zinc-blende GaAs (F-43m), interstitial Ta, charge +1, spin 1, about C3v symmetry, nucleus: Ta with 4 Ga at 2.52 to 2.70 Å and 6 As at 2.83 to 2.89 Å, part of the defect and with the most spin | PBEsol on HSE06 geometries (remark: transition-metal guests' couplings missed their lab check; much of the isotropic part may be the PAW potential's error; the PAW potential made test molecules' isotropic parts too large; the orbital term is left out, and may be large; the isotropic part lacks core polarization) | isotropic hyperfine interaction parameter for tantalum-181: -90.5 MHz
ZnO(10-10) (wurtzite, clean surface), surface O atom (bonded to 3 Zn, and to Al of the adsorbate; 0.1 Å above the adsorbate-free surface's top heavy atom; one of 2 alike) beside the adsorbed product of the step AlMe3 → AlMe2* + Me*, at a coverage of 0.75/nm² | r2SCAN on r2SCAN+rVV10 geometries (remark: the product may have lower forms) | Q_Bader of O (ground state): -1.43 e | net Bader charge of the core-ionized oxygen atom, core-hole charge included: -0.88 e | range of initial-state O 1s core-level shifts among like atoms (max − min): 0.06 eV
Ni_1 on Nb(100) | r2SCAN+rVV10 (remark: this method missed its lab check on barriers) | energy barrier for the exchange mechanism with a surface atom: 1.182 eV
m-HfO2, (S_O–Nb_Hf) defect complex, charge -1, spin 1, on the O site with 3 Hf at a mean 2.08 Å, about C1 symmetry, nucleus: Hf with 6 O at 2.03 to 2.26 Å and 1 S at 2.53 Å, 3.48 Å from the atom with the most spin | r2SCAN on HSE06 geometries | ∫(ρ↑ − ρ↓) dV over the atom's Voronoi cell: 0.012 electrons
Si(110) covered with adsorbed H, band of the Ge-H stretch of GeH bonded to three Si (2 modes per cell) at the reacting site before the step H* + H* → H2(g) (at two top atoms that face each other across a trough (Ge-H and Ge-H)), 1.3 nm² surface cell | GGA-PBEsol (remark: not checked against measurements) | surface-normal component of the infrared intensity per cell: 25 km/mol
W_i in amorphous Ta39Al14N47, atom relaxed after insertion at the largest voids, unweighted mean over sites | r²SCAN (remark: not checked against measurements; a learned potential made the glass) | incorporation energy with respect to bulk W: 2.51 eV
wurtzite AlN (P63mc), Li on Al's site next to S on N's site, charge +2, spin 3/2, about C3v symmetry, nucleus: N with 4 Al at 1.85 to 1.90 Å, 2.95 Å from the atom with the most spin, mean of 6 alike | r2SCAN on HSE06 geometries (remark: the ground state is unsure) | C_Q(¹⁴N): -0.07 MHz | ∫(ρ↑ − ρ↓) dV over the atom's Voronoi cell: 0.022 electrons
O vacancy near the interface of nitrided SiO2 on Si0.75Ge0.25(110) strained to Si, layer: amorphous SiO2, distance from interface 1: 3.4 Å, bonded atoms: 2 Si | r²SCAN (remark: one site in one model; shallow levels aren't counted) | stable charge state across the Si0.75Ge0.25 band gap: 0.00 e
amorphous InGaZnO_x (In/Ga/Zn molar ratio 2/3/1), O atom (bonded to 3 In and 1 Zn; 3.13 Å from the defect) at an O vacancy (charge 0; the missing O was bonded to 3 In; nearest metals In at 1.8 Å, In at 2.0 Å, In at 2.5 Å, Zn at 3.4 Å and Ga at 3.5 Å) | r²SCAN (remark: not checked against measurements; a learned potential made the glass; with the core hole its sign may differ) | initial-state O 1s binding energy relative to the average for oxygen in the defect-free film: 0.05 eV | initial-state O 1s core-level binding energy shift relative to the same atom in the defect-free structure: -0.01 eV
amorphous indium zinc oxide with an atomic In:Zn ratio of 5:1, O atom (of a hydroxyl; neighbours In at 2.10 Å (which has 4 O), In at 2.29 Å (6 O), In at 2.38 Å (6 O); H at 1.002 Å; 1.0 Å from the defect) at interstitial H (charge +1; as a hydroxyl; nearest metals In at 2.5 Å, In at 2.7 Å, In at 2.8 Å, In at 2.8 Å and In at 2.9 Å) | r2SCAN with a full core hole (remark: such values missed their lab check; a learned potential made the glass) | O K-edge NEXAFS onset shift referenced to the same atom without the defect: 1.97 eV | O K-edge NEXAFS centroid shift referenced to the same atom without the defect: 0.93 eV
a single Al adatom on bare monoclinic ZrO2(-111) | transition-state theory on rev-vdW-DF2 with r2SCAN+rVV10's prefactor (remark: the same calculation in r2SCAN+rVV10 missed its lab check on barriers) | hopping rate per path in the second easiest direction at 25 °C: 0.0011 s⁻¹ | hopping rate per path in the second easiest direction at 100 °C: 1.9 s⁻¹ | hopping rate per path in the second easiest direction at 250 °C: 8900 s⁻¹ | hopping rate per path in the second easiest direction at 400 °C: 970000 s⁻¹
Si1 Ti1 (#62), bromine hopping between interstitial positions, in its stable configuration Br displaces Si and occupies its site, along [010], where diffusion is fastest | RPBE + harmonic transition-state theory on rescaled r2SCAN geometries and vibrations (remark: not checked against measurements; the lowest interstitial has a host atom off its site, which may take a high barrier to reach; in the undisturbed crystal it would dissolve less, bind to vacancies more strongly and perhaps move faster; the small cell strains the interstitial, raising its energy; the small cell strains the saddle, raising its energy; one saddle of the network is mostly a move of host atoms, with an assumed prefactor; most of the impurity would be trapped at vacancies, so a measured diffusivity would be lower; reaching this path from the most stable site may cost more) | log₁₀[D(100 °C)/(m² s⁻¹)]: -25.6 | log₁₀[D(400 °C)/(m² s⁻¹)]: -17.4 | log₁₀[D(800 °C)/(m² s⁻¹)]: -13.6 | apparent activation energy of the diffusion coefficient at 400 °C: 1.37 eV | base-10 logarithm of the Arrhenius prefactor for diffusion in m²/s at 400 °C: -7.1